With mTASK, we obtain for B3 ZnO a calculated widest gap near the Fermi level of 1.968 eV and a calculated gap between filled and empty levels of 1.968 eV. In the lab, ZnO (F-43m) shows a band gap of 3.27 eV (zinc blende). Calculations on the (110) surface of cubic CaZrF6 (space group Fm-3m) (12.0 Å film) with HSE06 hybrid DFT yield an ionization energy of 10.32 eV. Calculations on Ru substituting for Rh in TaMn4Rh (space group F-43m) (1 in 4) with r2SCAN meta-GGA (remark: doubtful: the average over energy may be far from the value at the Fermi level itself, and can even change the other way) yield a density of states within about 0.4 eV of the Fermi level of 1.105 states/eV per atom. Calculations on Ti4NbNi3Ge4 (space group Pm) with r²SCAN+rVV10 yield a density of states within about 0.4 eV of the Fermi level of 0.660 states/eV per atom. With HSE06 hybrid DFT, we obtain for a neutral Ta-on-Mo antisite (site 1 of 5) in Ta3Mo5 (space group R3m) (32-atom cell) a density of states within about 0.4 eV of the Fermi level of 0.519 states/eV per atom. With r2SCAN meta-GGA, we obtain for In2Al2N3P (space group P3m1, no. 156) a lattice constant a of 3.425 Å and a lattice constant c of 11.68 Å. With r²SCAN+SOC, we obtain for the (100) surface of Sc3AsTe (space group P21/m) (12.8 Å film) a density of states within about 0.2 eV of the Fermi level of 0.916 states/eV per atom. With DFT (PBEsol), we obtain for CdHg4SSe4 (space group Imm2, no. 44) a volume of 28.0 Å³ per atom.